Simulation summary

With optB88-vdW//rev-vdW-DF2, we obtain for COOH adsorbed on Ru(0001) precovered with 2,3-dimethylbutadiene at 1.3 molecules per nm² (1.59 nm² cell, dmbd: 2,3-dimethylbutadiene) (remark: the same calculation in rev-vdW-DF2 missed its lab check on clean surfaces; the clean surface's cell may differ in width) a weakening of adsorption relative to the clean surface (positive if weaker) of -0.22 eV.